Calculated properties

Calculations on In2SnTe3 in I4/mmm with r2SCAN+rVV10 yield a total magnetic moment per atom of 0.00 μB per atom. With optB86b-vdW, we obtain for BaCs2Ir in Cmcm a crystal density of 5.13 g/cc, an energy above the lowest-energy combination of other phases of 390 meV per atom and a total density of states (TDOS) at EF of 0.59 per eV per atom. Calculations on CrFe8Sb8Ta7 in F-43m with DFT (r2SCAN) yield a total magnetic moment per atom of 0.04 μB per atom. With DFT (r2SCAN), we obtain for ordered Ga0.75Al0.25N in Cm a bulk modulus B of 201 GPa. With r2SCAN+rVV10, we obtain for rock-salt LuTe in Fm-3m a width of the transparency window above the lowest plasmon of 0.00 eV, a width of the photon-energy range with indefinite permittivity of 0.00 eV, a chroma of 39, a L* of 70, a color coordinate a* of -2 and a b* component in CIE L*a*b* color space of 39. Calculations on In5Li5Ni3O15Zn2 in C2 with hybrid DFT (HSE06) yield a theoretical bandgap of 3.34 eV. With DFT (r2SCAN), we obtain for CaMgMnO8Ti3 in R3m a volume per atom of 11.6 Å³/atom. Calculations on AlGaO4Si in P63 with DFT (r2SCAN) yield a total magnetic moment per atom of 0.00 μB per atom. With r2SCAN+U, we obtain for Hf3V4O16 in P-1 a bulk modulus B of 149 GPa. Calculations on the (11-2) surface of RbInSb4 in C2 with r2SCAN+rVV10 (remark: may be polar) yield a surface energy γ of 0.38 J/m2. With Meep, on PBEsol, we obtain for B4ScW2 in Immm (gap: HSE06) a mask-induced best-focus difference between two pitches of 6.7 nm and a contrast for dense lines and spaces on the mask of 94.8 %. Calculations on Ge2Ir3Te in P21/c with Meep, on r2SCAN yield a contrast for dense lines and spaces on the mask of 95.8 % and a mask-induced best-focus difference between two pitches of 5.4 nm.